ScHf2N3 (P-3m1) was studied in r2SCAN, where its electronic DOS in a window of about ±0.2 eV centered on the Fermi energy equals 0.243 states/eV per atom, its orientationally averaged unscreened plasma frequency equals 7.122 eV, its unscreened plasma energy in the basal plane equals 7.463 eV, its c-axis Drude plasma frequency equals 6.388 eV, its (ρλ)_avg over directions equals 9.440 10⁻¹⁶ Ω m² and its ρ0λ within the basal plane equals 8.608 10⁻¹⁶ Ω m². Within r2SCAN, HfTiCN (P-6m2) is found to have an E_form of -1.29 eV atom⁻¹. Within r²SCAN+SOC, Ag3Tl3Te4Se2 (C2/m) (remark: doubtful: it includes the strain energy of another functional's geometry) is found to have an enthalpy of mixing ΔH_mix from the R-3m end members AgTlSe2 and AgTlTe2 of 3.510 meV atom⁻¹. the Cd-Rh-Al compound CdRh2Al (Fm-3m) was studied in HSE06, where its atomic volume equals 14.7 Å^3/atom.